amorphous InGaZnO4, reaction Zn-O + H2O → Zn-OH + H-O of one molecule with one Zn-O bond, at one 1.89 Å bond picked as typical, with the attacked Zn bonded to 4 O, and the leaving O to 2 Ga and 1 Zn at angles of 114° and 128° to the bond by r2SCAN+rVV10 (remark: a learned potential made the glass; other bonds change too; the attacked bond doesn't fully break) -> zero-point correction to the transition-state energy (relative to the free gas and the empty glass) 0.08 eV, zero-point correction to the reaction energy (from the free gas and the empty glass) 0.09 eV
Si2N2O in non-crystalline form, reaction Si-O + HCl → Si-Cl + H-O of one molecule with one Si-O bond, attacked Si centre linked to 3 O and 1 N, at one 1.63 Å bond selected for a low-lying TS and product, leaving O shared by 2 Si at an angle of 120° by r2SCAN+rVV10 (remark: a learned potential made the glass; the attacked bond doesn't fully break) -> zero-point correction to the transition-state energy (relative to the free gas and the empty glass) 0.04 eV, zero-point correction to the reaction energy (from the free gas and the empty glass) 0.16 eV
mono-Cl-terminated Si(100)-(2×1) (one Cl bonded to each dimer atom), etch step (*Ge)2SiCl2 + Cl(g) → (*Ge)SiCl3 + *Ge• (Cl• breaking the Si-Ge back bond, from the Si side; once the site has reacted with 1 Cl2; Ge in place of two of the site's Si neighbours), A = 1.18 nm² per surface cell by r2SCAN+rVV10 (remark: includes the strain of a crowded layer; the saddle may be that of another motion; without the halogen atom's spin-orbit coupling) -> zero-point correction to the transition-state energy (relative to the separated reactants) 0.01 eV
Si30C10O55H30 supercell representing OSG (SiCOH) with 1 terminal methyl per 3 Si, reaction Si-CH3 + H2 → Si-H + CH4 of one molecule with one Si-CH3 bond, single site chosen for a low-energy product: bond length 1.83 Å, Si under attack with 3 O and 1 C neighbors, departing C with 3 H and 1 Si neighbors and angles to the bond of 110°, 111° and 112° by r2SCAN+rVV10 (remark: the glass is a bond-switching model; other bonds change too) -> zero-point correction to the transition-state energy (relative to the free gas and the empty glass) 0.13 eV
amorphous SiO2, reaction Si-O + HBr → Si-Br + H-O of one molecule with one Si-O bond, at one 1.61 Å bond picked as typical, with the attacked Si bonded to 4 O, and the leaving O to 2 Si at an angle of 158° to the bond by r2SCAN+rVV10 (remark: a learned potential made the glass; rough, as the saddle's unstable mode wasn't resolved) -> zero-point correction to the transition-state energy (relative to the free gas and the empty glass) 0.13 eV
PSG with a 1:8 P:Si atomic ratio (modeled as Si32P4O74), reaction P-O + HF → P-F + H-O of one molecule with one P-O bond, single 1.58 Å bond picked for low TS energy, attacked P 4-fold coordinated by O, leaving O 2-fold coordinated by P, bond angle at that O 132° by r2SCAN+rVV10 (remark: the glass is a bond-switching model; other bonds change too; the highest of 3 saddles; the H passes by way of another atom; rough, as the saddle's unstable mode wasn't resolved; a higher saddle may lie on the way) -> zero-point correction to the transition-state energy (relative to the free gas and the empty glass) 0.04 eV
TiO2 in non-crystalline form, reaction Ti-O + H2 → Ti-H + H-O of one molecule with one Ti-O bond, single 1.83 Å bond picked for low TS energy, attacked Ti 6-fold coordinated by O, leaving O 2-fold coordinated by Ti, bond angle at that O 146° by r2SCAN+rVV10 (remark: a learned potential made the glass; other bonds change too; reducing the cations instead may be far more favourable; the attacked bond doesn't fully break; a higher saddle may lie on the way) -> zero-point correction to the transition-state energy (relative to the free gas and the empty glass) 0.11 eV
amorphous Ta2O5 with 4.7×10¹⁴ OH/cm², reaction C6H6N* + H2O → aniline + OH* at a full inhibitor layer of aniline (bound by aniline + OH* → C6H6N* + H2O; 3.9 per nm²), slab cell with a surface area of 1.27 nm² by r2SCAN+rVV10 (remark: one patch of a glass that a learned potential made; the slab has a lower form) -> zero-point correction to the transition-state energy (relative to the separated reactants) 0.00 eV
Zr2Al2O7 in non-crystalline form, reaction Al-O + H2O → Al-OH + H-O of one molecule with one Al-O bond, one typical bond, r(Al–O) = 1.82 Å, CN(attacked Al) = 5 O, CN(leaving O) = 1 Al + 2 Zr, θ at O = 108°, 136° relative to the bond by r2SCAN+rVV10 (remark: a learned potential made the glass; other bonds change too; the attacked bond doesn't fully break; a higher saddle may lie on the way) -> zero-point correction to the transition-state energy (relative to the free gas and the empty glass) 0.00 eV
β-Si3N4(0001) with 6.0 OH/nm² and 6.0 NH/nm², reaction O-H* + Ru(EtCp)2 → O-Ru(EtCp)* + EtCpH (Ru(EtCp)2 = bis(ethylcyclopentadienyl)ruthenium), slab cell with a surface area of 1.50 nm² by r2SCAN+rVV10 (remark: the slab has a lower form) -> zero-point correction to the transition-state energy (relative to the separated reactants) 0.00 eV
Si44N62H26 supercell representing amorphous SiN:H with 20 at% H, reaction Si-N + HF → Si-F + H-N of one molecule with one Si-N bond, single typical site: bond length 1.76 Å, Si under attack with 4 N neighbors, departing N with 3 Si neighbors and angles to the bond of 120° and 122° by r2SCAN+rVV10 (remark: the glass is a bond-switching model; the highest of 2 saddles; rough, as the saddle's unstable mode wasn't resolved; the attacked bond doesn't fully break; a higher saddle may lie on the way) -> zero-point correction to the transition-state energy (relative to the free gas and the empty glass) 0.09 eV
Hf2Si2O5N2 in non-crystalline form, reaction Si-N + H2O → Si-OH + H-N of one molecule with one Si-N bond, one representative 1.7 Å bond, attacked Si coordinated by 2 O and 2 N, leaving N by 3 Si at 122° and 123° to that bond by r2SCAN+rVV10 (remark: a learned potential made the glass; other bonds change too; the highest of 2 saddles; rough, as the saddle's unstable mode wasn't resolved; the attacked bond doesn't fully break; a higher saddle may lie on the way) -> zero-point correction to the transition-state energy (relative to the free gas and the empty glass) 0.07 eV
clean Si(001)-2×1, reaction AsH3(g) → AsH2* + H* (dissociative adsorption; AsH2 goes to the Si atom and H to the P atom) at the two atoms of one dimer (bare Si and bare P), 2.36 nm² cell by r2SCAN+rVV10 -> zero-point correction to the transition-state energy (relative to the separated reactants) -0.02 eV, zero-point correction to the reaction energy (from the separated reactants to the product) 0.08 eV
As2Se3 in non-crystalline form, reaction As-Se + H2O → As-OH + H-Se of one molecule with one As-Se bond, at a typical As–Se–As linkage of 88°, breaking bond 2.5 Å, target As bonded to 3 Se, leaving Se to 2 As by r2SCAN+rVV10 (remark: a learned potential made the glass; the attacked bond doesn't fully break) -> zero-point correction to the transition-state energy (relative to the free gas and the empty glass) -0.07 eV, zero-point correction to the reaction energy (from the free gas and the empty glass) -0.02 eV
borophosphosilicate glass (Si28B6P4O75, B:P:Si = 3:2:14), reaction P=O + H2O → P(OH)-OH of one molecule with one P=O bond, at one 1.46 Å bond picked for a low product, with the attacked P bonded to 4 O, and the double bond's O to 1 P by r2SCAN+rVV10 (remark: the glass is a bond-switching model) -> zero-point correction to the transition-state energy (relative to the free gas and the empty glass) 0.03 eV
a-Si:H with 10 at.% H (H12Si108 model), reaction Si-Si + NH3 → Si-NH2 + H-Si of one molecule with one Si-Si bond, at a 2.36 Å bond chosen as representative, where the Si under attack is bound to 4 Si and the departing Si to 4 Si, the latter's back bonds at 88°, 102° and 111° to the bond by r2SCAN+rVV10 (remark: a learned potential made the glass; other bonds change too; some cells of the glass have a lower form; a higher saddle may lie on the way) -> zero-point correction to the transition-state energy (relative to the free gas and the empty glass) -0.12 eV